Simulation summary

At the Boltzmann equation in r2SCAN level, β-iron disilicide shows a fraction of the phonon thermal conductivity carried by interband tunneling at 300 K (r2SCAN BTE) of 3.00 %, a r2SCAN anisotropy ratio (max/min) of the lattice thermal conductivity κL at 300 K of 1.02, a lattice thermal conductivity along the least conductive direction at 300 K (r2SCAN) of 26.59 W/(m K), a mean phonon Γ/ω (r2SCAN, 300 K) of 0.3 % and a directionally averaged lattice thermal conductivity κL at 300 K from the r2SCAN phonon BTE of 26.91 W/(m K). Experimentally, FeSi2 (Cmce) has a thermal conductivity of 4 W/(m K) (β, 300 K, lattice part).
According to PBEsol, harmonic, C2LuNb in No. 166 has a minimum PBEsol ω_opt at Γ (< 0 if imaginary) of 151 1/cm, an ω_max(Γ) (PBEsol, no NAC) of 670 1/cm, a lowest phonon frequency at cell-doubling q-points (PBEsol, negative if imaginary) of 108 1/cm, a largest imaginary phonon frequency from PBEsol (shown as negative, 0 if none) of 0 1/cm, a PBEsol highest phonon frequency ω_max of 670 1/cm and a mean vibrational frequency calculated with the PBEsol functional of 361 1/cm.
At the r2SCAN level, the (01-12) surface plane of Co9HoMg2 in No. 166 shows an electron work function of 4.2 eV.
At the r2SCAN level, Hf2NbMn3 in Amm2 shows an enthalpy of formation of -0.1 eV atom⁻¹.